formula, space group, system, theory, remark, Marcus capture barrier (electron capture at charge +1) [eV], classical capture barrier from the configuration-coordinate curves (hole capture at charge 0) [eV], Marcus capture barrier (hole capture at charge 0) [eV]
diamond cubic Si, Fd-3m, "substitutional Sc (Sc_Si), total magnetic moment 0 μB for q = +1 and 1 μB for q = 0, metastable configuration at q = 0", hybrid DFT (HSE06), "it has rearranged away from the named sites; such barriers missed their lab check, and real ones can be far lower", 1.40, 0.32, 0.36